Calculated properties

r2SCAN meta-GGA run on orthorhombic AlSr3As3 (Cmce, no. 64) finished: crystallographic density Dx = 4.24 g cm⁻³, energy above the convex hull of competing phases = -42 meV/atom, atomization energy per atom = 3.79 eV per atom; vs observed: AlSr3As3 (orthorhombic): density 4.29 g/cm³ (200 K, from X-ray cell)
r2SCAN meta-GGA run on tetragonal MnMgTe2 (P-4m2, no. 115) finished: crystallographic density Dx = 4.25 g cm⁻³, energy above the convex hull of competing phases = 13 meV/atom, atomization energy per atom = 3.19 eV per atom